Task: estimate the r²SCAN result for Sc6Au2CO (Fm-3m).
Answer: crystallographic density Dx 6.68 g/cm³

Task: estimate the r2SCAN+rVV10 result for SbNS2Cl6 (Immm).
Answer: crystallographic density Dx 2.72 g/cm³

Task: estimate the r2SCAN+rVV10 result for BiHfS3 (Pnma).
Answer: crystallographic density Dx 5.80 g/cm³

Q: What does r²SCAN give for CsCl-type burnt lime (remark: elastically unstable)?
A: The crystallographic density Dx is 3.81 g/cm³.
Experimentally, CaO (phase not stated) has a density of 3.35 g/cm³ (cubic).